Computed values

According to r2SCAN, a (101)-oriented surface of triclinic Hf15NbC8N8 (P1) has a surface energy of 2.64 J/m2.

According to rev-vdW-DF2, trigonal InGeTe3 (P-31m) has a net spin moment of 0.00 μ_B/atom.

At the r2SCAN+rVV10 level, monoclinic Dy2PtSn (P2_1/m) shows a bulk elastic modulus of 87 GPa.

At the r2SCAN level, hexagonal Au6Hg5 (P6_3/mcm) shows a shear modulus of elasticity of 22 GPa and a modulus of elasticity in tension of 62 GPa.

At the r2SCAN level, orthorhombic MnCo2Sn3 (Cmmm) shows a bulk elastic modulus of 98 GPa.

According to r2SCAN with the RPA's correction, a neutral Al vacancy in PtCu5Al2 (P-4m2) has a formation energy of a neutral Al vacancy including the random phase approximation correction of 2.18 eV.

At the r2SCAN+rVV10, against HSE06's band edges level, the Co_{i} defect in monoclinic gallium monotelluride shows a donor ionization energy of 1.18 eV, an acceptor level above the VBM of 1.00 eV and an ionisation energy of the defect's deepest level with respect to the closer band edge of 0.68 eV.

At the r2SCAN+rVV10 level, orthorhombic NbGaGe (Cmcm) shows a mean atomic volume of 16.1 Å³/atom.